Calculated properties

N atom adsorbed on a clean rutile GeO2(110) slab, coverage of 0.93 × 10¹⁴ cm⁻²
functional: HSE06-D3//r2SCAN+rVV10
remark: not checked against measurements; depends on the slab's thickness
Ead (negative values indicate attraction to the surface): -1.07 eV
adsorption energy using one-half the total energy of free N2 as the zero: 3.84 eV

monoclinic HfO2 [P21/c], Sc on Hf's site next to a vacancy of O, charge +2, spin 1/2, on the O site with 3 Hf at a mean 2.08 Å, about C1 symmetry, nucleus: Sc with 6 O at 2.04 to 2.17 Å, part of the defect, 2.17 Å from the atom with the most spin
functional: PBEsol on HSE06 geometries
remark: transition-metal guests' couplings missed their lab check
isotropic ⁴⁵Sc hyperfine coupling constant A_iso: -9.41 MHz
anisotropic hyperfine constant b of ⁴⁵Sc (A∥ = a + 2b): 1.21 MHz

SiH2Cl2(ads) → SiH2Cl(ads) + Cl(ads) on tetragonal WSi2(112) (Si termination, Si precoverage 14.5 nm⁻²), lateral cell area: 1.24 nm²
functional: harmonic transition-state theory on RPBE//rev-vdW-DF2
remark: the surface itself rearranges; the layer rearranges into a lower form than its reference; an adsorbed state may be short-lived; the search may have missed a lower arrangement of the layer
log10 k_fwd (s⁻¹) at 200 °C: 5.5
log10 k_fwd (s⁻¹) at 300 °C: 6.6
log10 k_fwd (s⁻¹) at 400 °C: 7.4

indium gallium oxide (amorphous, 1 In per 1 Ga), O atom (bonded to 3 In and 1 Ga; 3.30 Å from the defect) at interstitial H (charge +1; as a hydroxyl; nearest metals In at 2.6 Å, In at 2.6 Å, In at 3.0 Å, In at 3.4 Å and In at 3.4 Å)
functional: LAK on r2SCAN geometries
remark: such values missed their lab check; a learned potential made the glass
NQCC C_Q for ¹⁷O: -1.38 MHz

monoclinic ZrO2 [P21/c], Au_Zr, charge +2, spin 1/2, about C1 symmetry, nucleus: O with 4 Zr at 2.16 to 2.28 Å, 2.54 Å from the atom with the most spin
functional: PBEsol on HSE06 geometries
isotropic ¹⁷O hyperfine constant A_iso: -5.07 MHz
electron–nuclear dipolar coupling constant T for ¹⁷O (A∥ = A_iso + 2T): -6.53 MHz
quadrupolar coupling constant χ of oxygen-17: -0.51 MHz
spin density integrated over the atom's Voronoi cell: 0.039 electrons

gas-phase TS for protolytic formation of SiH3SCH3 from SiH3N(CH3)2 and CH3SH with release of HN(CH3)2, along the singlet reaction coordinate
functional: ωB97X-D3(BJ)
Si-N distance (breaking bond): 1.83 Å
order of the breaking silicon-nitrogen bond from Mayer analysis: 0.82
H-S distance (breaking bond): 1.76 Å
order of the breaking hydrogen-sulfur bond from Mayer analysis: 0.52
incipient Si–S bond distance: 2.93 Å
MBO(Si···S) for the bond being formed: 0.32

gallium zinc oxide (amorphous, 5 Ga per 1 Zn), O atom (neighbours Ga at 1.87 Å (which has 4 O), Ga at 1.88 Å (5 O), Ga at 1.89 Å (4 O); 2.45 Å from the defect) at an O vacancy (charge 0; the missing O was bonded to 2 Ga and 1 Zn; nearest metals Ga at 1.3 Å, Zn at 1.8 Å, Ga at 2.4 Å, Ga at 2.9 Å and Zn at 3.5 Å)
functional: HSE06 on r2SCAN geometries
remark: such values missed their lab check; a learned potential made the glass
NQCC C_Q for ¹⁷O: 5.17 MHz
ηQ: 0.52

H-occupied O vacancy in amorphous In-Hf oxide with In:Hf = 5:1, per-site values, averaged
functional: DFT-HSE06
remark: a learned potential made the glass; not checked against measurements; the RPA puts such levels lower in energy; leaves out sites that trap nothing, so probably too deep for the whole film; some of its traps are shallow in r2SCAN, and may ionise in a larger cell
trap depth Ec − Et (+1/-1): -0.64 eV
thermodynamic transition level ε(+1/-1) measured downwards from the CBM, after any downhill hop in each charge state: -0.74 eV

yttrium aluminum garnet (Y3Al5O12), Ir_Al, 16a site, CN = 6 (O), d_avg = 1.92 Å
functional: DFT-HSE06
PL FWHM (300 K, electron capture, initial charge +1): 0.68 eV

amorphous InGaZnO_x (In/Ga/Zn molar ratio 10/1/1), H atom (of a hydroxyl; nearest O at 0.986 and 1.72 Å; its O has In at 2.17 Å (which has 6 O), In at 2.27 Å (5 O), Zn at 2.34 Å (5 O)) at interstitial H (charge -1; as a hydroxyl; nearest metals Ga at 2.4 Å, In at 2.6 Å, In at 2.7 Å, In at 2.7 Å and In at 3.2 Å)
functional: DFT-r2SCAN
remark: such values missed their lab check, which had only other elements; a learned potential made the glass; metals trap two of the electrons, and in HSE06 such forms are almost never as stable as charge +1; includes a lasting rearrangement of the glass
²H QCC (C_Q): 0.221 MHz
ηQ: 0.02

the reaction NiCp(NO)* → Ni(Cp)* + NO* on Ni/Si-terminated NiSi(111) precovered with 5.2 Cl per nm², 1.16 nm² cell
functional: harmonic transition-state theory on optB88-vdW//rev-vdW-DF2
remark: the same calculation in rev-vdW-DF2 missed its lab check on clean surfaces' barriers; the layer rearranges into a higher form than its reference, and a lower one may exist; the search may have missed a lower arrangement of the layer; may be too fast, as any rise to the separated fragments isn't counted
log10 k_fwd (s⁻¹) at 200 °C: 6.6
log10 k_fwd (s⁻¹) at 300 °C: 7.7
log10 k_fwd (s⁻¹) at 400 °C: 8.4
log₁₀ of the reaction probability per gas-surface collision at 300 °C, without blocking by the layer: 0.0

individual Zr adatom at the Ti(0001) B-step with triangular microfacets
functional: transition-state theory on r2SCAN+rVV10 with PBEsol's prefactor
remark: this method missed its lab check on barriers
k_edge per path for hopping along the step foot (T = 25 °C): 5.9e+07 s⁻¹
k_edge per path for hopping along the step foot (T = 100 °C): 4.8e+08 s⁻¹
k_edge per path for hopping along the step foot (T = 250 °C): 5.1e+09 s⁻¹
k_edge per path for hopping along the step foot (T = 400 °C): 1.9e+10 s⁻¹

orthorhombic Si2ON2 [Cmc21], P_Si
functional: DD-RSH-CAM
remark: this charge state isn't settled
shortest P–N bond length, q = -5: 1.79 Å
P off-site displacement, q = -5: 2.39 Å

bare β-Ga2O3(010), surface Ga atom (bonded to 4 O; 0.1 Å below the adsorbate-free surface's top heavy atom; one of 2 alike) beside reacted SiHMe3 (split into C3H9Si (on O) and H (on Ga)), coverage 0.73 per nm²
functional: r2SCAN ΔSCF on r2SCAN+rVV10 geometries
remark: its lab check passed, but had no case like this; the surface is metastable, as it has a lower form; other products may be lower
Ga 2p3/2 chemical shift referenced to the substrate's own Ga 2p3/2 line: 0.07 eV
Ga 2p3/2 CLS in the initial-state approximation, relative to the substrate peak: 0.02 eV
core-hole screening contribution to the Ga 2p3/2 BE shift relative to the substrate signal: 0.05 eV

single W adatom on Ta(110) with 0.25 ML Pt substituted into the top layer
functional: r2SCAN+rVV10
remark: the added element's arrangement is assumed
energy change on exchange with a top-layer atom: -1.043 eV

Fe on Ga's site with added H near the interface of SiO2 on the polar faces of GaN, 3.2 Å into the GaN from interface 1, the Ga face, (0001), of GaN against SiO2
functional: TASK
remark: one site in one model; shallow levels aren't counted; its depth differs with its charge
equilibrium trap charge state with the Fermi level at Ev of GaN: 1 e
most stable defect charge when the Fermi energy is at the bottom of the GaN conduction band: -1 e

surface reaction Al(CH3)3(a) → Al(CH3)2(a) + CH3(a) on Al-terminated Al3Ta(110) with Br preadsorbed at 7.2 atoms nm⁻², lateral cell area: 1.4 nm²
functional: r2SCAN+rVV10//rev-vdW-DF2
remark: the same calculation in rev-vdW-DF2 missed its lab check on clean surfaces' barriers; the surface itself rearranges; the layer rearranges into a lower form than its reference; the layer has a lower arrangement that the search missed; counts from the reactant's rearranged layer; may include a further rebuilding of the surface
energy barrier for the surface reaction from the adsorbed initial state: 0.56 eV

GaAl3P4 [P-43m], O on P's site, an ordered alloy
functional: DFT-HSE06
remark: this method missed its lab check
q_max (stable charge states): 1 e
minimum stable charge state: -1 e

N3-coordinated Zn that takes the place of an Al dangling-bond atom near the interface of Si3N4 deposited on polar-face Al0.25Ga0.75N, interface 1: metal-face Al0.25Ga0.75N(0001)/Si3N4, 0.7 Å into Al0.25Ga0.75N
functional: DFT-HSE06
remark: one site in one model
net spin polarization N↑ − N↓ in charge state -1: 1 μ_B
shortest bond length of the Zn atom, to N, charge state -1: 2.063 Å
IAO-based partial atomic charge on Zn at total charge -1: 1.19 e
Hirshfeld spin population of the most spin-polarized atom, Zn, charge state -1: 0.35 μ_B

elementary step CH3CH(CH3)CH3* → CH3C(CH3)CH3* + H* at the Al/Ru-terminated (110) surface of RuAl
functional: optB88-vdW//rev-vdW-DF2
remark: the same calculation in rev-vdW-DF2 missed its lab check
energy barrier for the surface reaction from the adsorbed initial state: 0.98 eV
ETS relative to the gas-phase reactant: 0.33 eV

amorphous Al2O3 surface at a coverage of 7.2 F atoms per nm², surface Al atom (bonded to 4 O and F; 6.3 Å below the adsorbate-free surface's top heavy atom) beside intact adsorbed MgCp2, coverage 0.90 × 10¹⁴ cm⁻²
functional: r2SCAN ΔSCF on r2SCAN+rVV10 geometries
remark: its lab check passed, but had no case like this; one small patch, and a learned potential made the glass; the surface is metastable, as it has a lower form; partly dissociated, with a bond stretched by over 18%; a bond of the surface opens
Al 2p3/2 chemical shift referenced to the substrate's own Al 2p3/2 line: -0.45 eV
Al 2p3/2 CLS in the initial-state approximation, relative to the substrate peak: -0.42 eV
core-hole screening contribution to the Al 2p3/2 BE shift relative to the substrate signal: -0.03 eV

reaction Al(C2H5)2(Cp)* → Al(C2H5)(Cp)* + C2H5* on Al-terminated Ni2Al3(10-11)
functional: rev-vdW-DF2
remark: this method missed its lab check; an adsorbate's ring lies on the surface, and has nearly left its metal; no saddle was found on the path
activation energy along the proposed path, from the adsorbed reactant: 0.24 eV

amorphous In-Ga oxide (In:Ga = 1:5), O atom (bonded to 3 Ga; to 1 In and 3 Ga without the defect; 3.93 Å from the defect) at an O vacancy (charge 0; the missing O was bonded to 1 In and 2 Ga; nearest metals In at 1.4 Å, Ga at 1.5 Å, Ga at 2.5 Å, In at 3.4 Å and Ga at 3.6 Å)
functional: LAK on r2SCAN geometries
remark: such values missed their lab check; a learned potential made the glass
NQCC C_Q for ¹⁷O: 5.39 MHz

S at a subsurface interstitial site of Si-terminated IrSi(011), a, b, c labelled so that b < a < c, 1.3 S atoms per square nanometre, most stable site 2.15 to 4.3 Å beneath the surface
functional: rev-vdW-DF2
remark: this method missed its lab check on pure metals; a whole plane shifted sideways, so it may depend on the slab's size
reaction energy for H2S(g) → S(absorbed) + H2(g) (negative if exothermic): 2.46 eV
energy relative to the S adatom: 3.73 eV

amorphous InGaZnO_x (In/Ga/Zn molar ratio 1/1/2), O atom (neighbours Ga at 1.94 Å (which has 4 O), In at 2.10 Å (5 O), In at 2.16 Å (6 O); 1.68 Å from the defect) at an O vacancy (charge +2; the missing O was bonded to 4 In; nearest metals In at 2.3 Å, In at 2.4 Å, In at 2.4 Å, Zn at 2.8 Å and In at 3.3 Å), convolved with a 1 eV broadening function, energies calibrated on the observed peak of ZnO
functional: r2SCAN with half a core hole
remark: not checked against measurements; a learned potential made the glass; includes a lasting rearrangement of the glass
O K-edge absorption cross section at the 1st of 3 peaks: 0.95 Mb
X-ray absorption cross-section σ at the 2nd of 3 O K-edge peaks: 0.97 Mb
O K-edge absorption cross section at the 3rd of 3 peaks: 0.48 Mb

gaseous Ge(O)Me2, name: dimethyloxogermanium
functional: binary-encounter-Bethe (BEB) theory on G0W0 levels//ωB97X-D3(BJ)
remark: not checked against measurements
peak position of the electron-impact ionization cross section: 74 eV

Al2O3 on the As-terminated In0.5Ga0.5As(001) surface, added O atom (bonded to 1 H at 0.97 Å, 1 Al at 1.83 Å and 1 As at 2.00 Å; 0.2 Å into the In0.5Ga0.5As from the interface) at an As dangling bond (backed by one Al, one Ga and one In) with added OH (charge 0; 0.6 Å into the In0.5Ga0.5As from the interface) in a stack
functional: HSE06 ΔSCF
remark: atoms' shifts narrowly missed their lab check; one small model of the interface; the alloy is an ordered stand-in; includes this model's interface dipole
O 1s binding energy shift relative to the average inside the defect-free amorphous Al2O3: 0.23 eV

subsurface interstitial O under the stepped Ru(10-15) surface, the most weakly bound atom of an adsorbed layer of 4.9 O atoms/nm² (5 per cell), with the others left on the surface, most stable site up to 2.15 Å deep
functional: rev-vdW-DF2
maximum host-atom displacement induced by all O atoms in the cell: 1.10 Å
energy needed to deform the host lattice to accommodate all O atoms in the cell: 2.86 eV

initially bare Rh(111), after adsorbing 16.1 Br per nm², reaction 1/2 Br2(g) → Br(surface), 0.75 nm² cell
functional: RPBE//r2SCAN+rVV10
remark: r2SCAN+rVV10 missed its lab check; a rebuilt layer, which a real surface needn't reach; r2SCAN+rVV10's magnetism here may be an artefact
integral reaction energy at this coverage, averaged from zero coverage: -0.57 eV
coverage-averaged reaction energy, 12.1 nm⁻² → this coverage: -0.19 eV

orthorhombic RhSi [Pnma], vacancy-mediated palladium diffusion, Rh-substitutional, in a pair with V_Rh, axes chosen so that c > a > b, rich limits at Δμi = 0 or zero vacancy formation energy, whichever is reached first, without other compounds
functional: optB86b-vdW on r2SCAN geometries
remark: the same calculation in r2SCAN missed its lab check; an upper bound; diffusion in real samples may be far faster
diffusion activation energy at the equilibrium vacancy concentration under Rh-rich conditions: 5.45 eV
diffusion activation energy at the equilibrium vacancy concentration under Si-rich conditions: 3.89 eV

reaction CCHCHCHO* + O* → CCHCHCO* + OH* on the Pt(111) surface
functional: r2SCAN+rVV10//rev-vdW-DF2
remark: the same calculation in rev-vdW-DF2 missed its lab check
barrier height from the separately adsorbed reactants: 1.39 eV

the reaction Mo(N(CH3)2)4* → Mo(N(CH3)2)3* + N(CH3)2* on Si-terminated tetragonal MoSi2(112) precovered with 4.8 H per nm², 1.65 nm² cell
functional: harmonic transition-state theory on r2SCAN+rVV10//rev-vdW-DF2
remark: the same calculation in rev-vdW-DF2 missed its lab check on clean surfaces' barriers; the saddle has no imaginary mode on a rigid slab; the surface itself rearranges; any barrier to entering the layer is left out; may be too fast, as any rise to the separated fragments isn't counted
log₁₀ of the reaction probability per gas-surface collision at 300 °C, without blocking by the layer: 0.0